Simulation summary

Within PBEsol+DMFT, SrCoSi (space group P4/nmm, No. 129) is found to have a largest long-lived d-shell local moment in the paramagnetic state of 0.088 μ_B, a max. d-shell μ_inst of 1.348 μ_B and a quasiparticle mass renormalization of 1.129.
Within r2SCAN+rVV10, a freestanding sheet of Ge6SnSe8 (space group R-3, No. 148) (2L) is found to have a harmonic average of the effective mass of holes over crystal directions of 1.169 m_0.
A (001) slab of LaAlGe2 (space group Cmcm, No. 63) (slab thickness = 4.7 Å) was studied in HSE06 (remark: doubtful: it includes the strain energy of another functional's geometry), where its specific surface energy equals 0.5 J m⁻².
Within SG4, Rb2KP (space group Cmcm, No. 63) is found to have an atomic volume of 38 Å3/atom.
NiCdF6 (space group R-3, No. 148) was studied in r²SCAN, where its onset of the high-absorption region (α ≥ 10/μm) equals 2.310 eV, its refractive index at 193 nm equals 0.671 and its imaginary refractive index (193 nm) equals 0.357.
B substituting for C in GeSiCSn (space group I212121) (1 in 8) was studied in HSE06, where its calculated widest band gap in the vicinity of the Fermi level equals 0.315 eV and its calculated HOMO-LUMO gap equals 0.000 eV.
A (010) slab of double perovskite MgLa2PtO6 (slab thickness = 5.6 Å) was studied in HSE06, where its calculated Eg equals 1.9 eV.
A neutral vacancy on the Sn sublattice (V_Sn) in Ca2ZnSn (space group P4/mmm, No. 123) (32-atom simulation cell) was studied in HSE06, where its DOS near EF (about ±0.4 eV) equals 0.380 states/eV per atom.
Within HSE06, a thin film exposing the (100) face of Ba3Al2GeSi (thickness: approx. 11 Å, indexing: ordered cell, substitution: Zn for outermost Al) is found to have a work function Φ of 2.7 eV.
Within HISS, a freestanding sheet of copper aluminium ditelluride (CuAlTe2) (space group Pm, No. 6) (1 layer thick) is found to have a calculated direct band gap of 2.366 eV. In experiments on bulk CuAlTe2 (I-42d), the band gap is 2.06 eV (approximate).
La5Ag4Zn (space group P4/mmm, No. 123) was studied in MACE-MPA-0 (machine-learned potential), where its atomic volume equals 28 Å3/atom.
A (001) slab of Y5Ir2 (space group C2/c, No. 15) (slab thickness = 3.5 Å) was studied in v2-sregTM, where its work function Φ equals 2.8 eV.
Within r2SCAN+rVV10, O substituting for N (next to 6 Hf) in Hf3ZrCN2 (space group R3m) (1 in 8) is found to have an energy of substitution of -1.4 eV.
Within PET-MAD-S 1.6 (machine-learned potential), Ca6Zn5Sn (space group Immm, No. 71) is found to have a bulk modulus of 37 GPa.
Within r2SCAN+rVV10, Hg substituting for Au (12-fold site) in Au7Cu2 (space group P-62m) (1 in 21) is found to have a DOS near EF (about ±0.4 eV) of 0.291 states/eV per atom.
Within N12, a (10-10) slab of PtAl4Si (space group R-3m, No. 166) (slab thickness = 7.3 Å) is found to have a work function Φ of 4.1 eV.